Calculated properties

When an Ag atom occupying a Zn lattice site complexed with a Li atom occupying a Zn lattice site in zincite (zinc(II) oxide) (charge 0, spin 1, about Cs symmetry, nucleus: Zn with 4 O at 1.92 to 2.01 Å, 3.34 Å from the atom with the most spin, mean of 2 alike) is calculated with HSE (remark: the sign means little, as η is near 1), the ⁶⁷Zn quadrupolar coupling constant CQ is -13.2 MHz and the nuclear quadrupole coupling asymmetry η is 0.97.
When a Zn atom occupying an In lattice site complexed with a Zr atom occupying an In lattice site in c-indium sesquioxide (charge +1, spin 1/2, on the In site with 6 O at a mean 2.19 Å and the In site with 6 O at a mean 2.19 Å, about C1 symmetry, nucleus: Zn with 5 O at 2.05 to 2.18 Å, part of the defect, 2.67 Å from the atom with the most spin) is calculated with DD-PBE0 on HSE06 geometries, the ⁶⁷Zn quadrupolar coupling constant CQ is -16.4 MHz and the integrated spin magnetization in the atom's Voronoi volume is 0.001 electrons.